triclinic Na₄VO₄ in P1̄, #2
functional: r²SCAN+U
mean spins with what they induce (V): 1 μB

trigonal HfTi₃As₄ in P3m1, #156
functional: DFT (r2SCAN)
plasma frequency: 2.48 eV
rms Fermi velocity: 3.08 ×10⁵ m/s
resistivity times mean free path: 26.5 ×10⁻¹⁶ Ω m²
lowest plasma frequency: 1.90 eV
highest plasma frequency: 2.72 eV
resistivity times mean free path along best axis: 23.1 ×10⁻¹⁶ Ω m²